Simulation summary

Formula  Case  Theory  Remark  Energy relative to the polar orthorhombic Pca2_1 phase [meV per formula unit]
Pbca-type antipolar HfO2 with a cation-site Sr fraction of 6.25% and a compensating O-site vacancy fraction of 3.12%, dopants filled successively into adjacent cation planes normal to the polar-phase c axis  no external stress, supercell composition Hf30Sr2O62  GGA-PBEsol  not checked against measurements  -8.2
P21/c monoclinic Hf0.5Zr0.5O2 with cation-site Sc (6.25%) and anion-site H (3.12%)  stress-free, Hf15Zr15Sc2O62H2 SQS supercell, one configuration  LDA  not checked against measurements  -48.2
orthorhombic antipolar ZrO2 (space group No. 61, Pbca) containing europium on 12.5% of its cation sites and charge-balancing oxygen vacancies on 3.12% of its O sites  stress-free, Zr28Eu4O62 SQS supercell, one configuration  GGA-PBEsol  not checked against measurements; a more distorted form of the stress-free polar phase is lower  -12.2
tetragonal (P42/nmc) HfO2 with Si on 3.12% of the cation sites and Ti on 3.12% of the cation sites  stress-free, one quasi-random Hf30SiTiO64 cell  GGA-PBEsol  the same calculation in r2SCAN+rVV10 missed its lab check; the tetragonal cell is distorted, and is tetragonal only on average  17.4
charge-compensated Li-doped tetragonal HfO2 (P42/nmc) with Li on 6.25% of cation sites and vacancies on 4.69% of O sites  stress-free, Hf30Li2O61 SQS supercell, one configuration  r²SCAN  the same calculation in r2SCAN+rVV10 missed its lab check; the tetragonal cell is distorted, and is tetragonal only on average  -28.7
antipolar orthorhombic (Pbca) ZrO2 co-doped with 3.12 cat.% Ba and 3.12 cat.% W  stress-free, Zr30BaWO64 SQS supercell, one configuration  LDA  not checked against measurements  -18.9
non-polar orthorhombic HfO2 (space group Pbcn) co-doped with 6.25 cat.% Y and 3.12 cat.% W  stress-free, Hf29Y2WO64 SQS supercell, one configuration  r2SCAN+rVV10  not checked against measurements  63.1
monoclinic ZrO2 (P21/c) alloyed with Ge and Sn at 3.12% and 3.12% of the metal sites, respectively  stress-free, Zr30GeSnO64 SQS supercell, one configuration  r²SCAN  not checked against measurements  -44.0
antipolar orthorhombic (Pbca) Hf0.5Zr0.5O2 with Al on 12.5% of the cation sites and W on 6.25% of the cation sites  stress-free, one quasi-random Hf13Zr13Al4W2O64 cell  GGA-PBEsol  not checked against measurements  22.3
antipolar orthorhombic (Pbca) ZrO2 co-doped with 6.25 cat.% Ca and 12.5 cat.% Ta  stress-free, Zr26Ta4Ca2O64 SQS supercell, one configuration  HSE06 on r2SCAN+rVV10 geometries  not checked against measurements  -2.8
non-polar orthorhombic HfO2 (space group Pbcn) co-doped with 3.12 cat.% La and 3.12 cat.% P  stress-free, Hf30LaPO64 SQS supercell, one configuration  r2SCAN+rVV10  not checked against measurements  61.4
charge-compensated Cr-doped tetragonal Hf0.5Zr0.5O2 (P42/nmc) with Cr on 12.5% of cation sites and vacancies on 3.12% of O sites  stress-free, Hf14Zr14Cr4O62 SQS supercell, one configuration  HSE06 on r2SCAN+rVV10 geometries  the same calculation in r2SCAN+rVV10 missed its lab check; the tetragonal cell is distorted, and is tetragonal only on average  18.3
tetragonal (P42/nmc) HfO2 with Mg on 3.12% of the cation sites and Nb on 6.25% of the cation sites  stress-free, one quasi-random Hf29Nb2MgO64 cell  GGA-PBEsol  the same calculation in r2SCAN+rVV10 missed its lab check  59.9
non-polar orthorhombic ZrO2 (space group Pbcn) co-doped with 12.5 cat.% Sc and 6.25 cat.% W  stress-free, Zr26Sc4W2O64 SQS supercell, one configuration  GGA-PBEsol  not checked against measurements  62.9
antipolar orthorhombic (Pbca) ZrO2 with Ba on 3.12% of the cation sites and Nb on 6.25% of the cation sites  stress-free, one quasi-random Zr29Nb2BaO64 cell  r2SCAN+rVV10  not checked against measurements  -15.5
non-polar orthorhombic (Pbcn) HfO2 with Ba on 6.25% of the cation sites and Ta on 12.5% of the cation sites  stress-free, one quasi-random Hf26Ta4Ba2O64 cell  GGA-PBEsol  not checked against measurements  -10.2
non-polar orthorhombic (Pbcn) ZrO2 with S on 6.25% of the anion sites  no external stress, supercell composition Zr32O60S4  GGA-PBEsol  not checked against measurements  54.5
non-polar orthorhombic HfO2 (space group Pbcn) co-doped with 6.25 cat.% Sc and 6.25 cat.% V  stress-free, Hf28Sc2V2O64 SQS supercell, one configuration  LDA  not checked against measurements  80.4
monoclinic ZrO2 (P21/c) alloyed with Ba and Nb at 6.25% and 12.5% of the metal sites, respectively  stress-free, Zr26Nb4Ba2O64 SQS supercell, one configuration  HSE06 on r2SCAN+rVV10 geometries  not checked against measurements  -70.3
monoclinic (P21/c) ZrO2 with Al on 12.5% of the cation sites and compensating vacancies on 3.12% of the O sites, with the dopants filling adjacent cation planes in turn, normal to the polar phase's c axis  stress-free, Zr28Al4O62 cell  HSE06 on r2SCAN+rVV10 geometries  not checked against measurements; the polar phase is strongly distorted; the monoclinic phase is strongly distorted  -42.3
antipolar orthorhombic (Pbca) Hf0.5Zr0.5O2 co-doped with 3.12 cat.% Y and 3.12 cat.% P  stress-free, Hf15Zr15YPO64 SQS supercell, one configuration  r²SCAN  not checked against measurements  3.5
baddeleyite-type (P21/c) Hf0.75Zr0.25O2 with 6.25% of O sites left empty and no charge compensation of the vacancies  stress-free, Hf24Zr8O60 SQS supercell, one configuration  r²SCAN  not checked against measurements  -42.0
monoclinic Hf0.5Zr0.5O2 (P21/c) alloyed with Sc and W at 12.5% and 6.25% of the metal sites, respectively  stress-free, Hf13Zr13Sc4W2O64 SQS supercell, one configuration  HSE06 on r2SCAN+rVV10 geometries  not checked against measurements  -69.3
tetragonal (P42/nmc) ZrO2 with Ba on 3.12% of the cation sites and Ta on 6.25% of the cation sites  stress-free, one quasi-random Zr29Ta2BaO64 cell  LDA  the same calculation in r2SCAN+rVV10 missed its lab check  2.4
tetragonal (P42/nmc) ZrO2 with Tm on 12.5% of the cation sites and compensating vacancies on 3.12% of the O sites  stress-free, one quasi-random Zr28Tm4O62 cell  LDA  the same calculation in r2SCAN+rVV10 missed its lab check  -58.4
Si-doped monoclinic Hf0.5Zr0.5O2 (P21/c) with 6.25% of cation sites doped and uncompensated O vacancies on 1.56% of O sites  stress-free, Hf15Zr15Si2O63 SQS supercell, one configuration  r²SCAN  not checked against measurements  -49.3
tetragonal (P42/nmc) HfO2 co-doped with 12.5 at.% Y and 6.25 at.% Mo (cation basis)  stress-free, Hf26Y4Mo2O64 SQS supercell, one configuration  r²SCAN  the same calculation in r2SCAN+rVV10 missed its lab check; the tetragonal cell is distorted, and is tetragonal only on average  -0.4
monoclinic HfO2 (P21/c) alloyed with La and P at 6.25% and 6.25% of the metal sites, respectively  stress-free, Hf28La2P2O64 SQS supercell, one configuration  LDA  not checked against measurements; the polar phase is strongly distorted  -37.4
tetragonal (P42/nmc) ZrO2 with Sc on 6.25% of the cation sites and Cl on 3.12% of the anion sites  stress-free, one quasi-random Zr30Sc2O62Cl2 cell  GGA-PBEsol  the same calculation in r2SCAN+rVV10 missed its lab check; the tetragonal cell is distorted, and is tetragonal only on average  28.9
tetragonal P42/nmc Hf0.5Zr0.5O2 co-doped with Sc on 6.25% of cation sites and Cl on 3.12% of anion sites  stress-free, Hf15Zr15Sc2O62Cl2 SQS supercell, one configuration  r²SCAN  the same calculation in r2SCAN+rVV10 missed its lab check; the tetragonal cell is distorted, and is tetragonal only on average  40.2